DFT results

r2SCAN+rVV10 predicts that Ba2Ag2SbAs (P-6m2) has a splitting of the top two valence bands of 0.00 eV.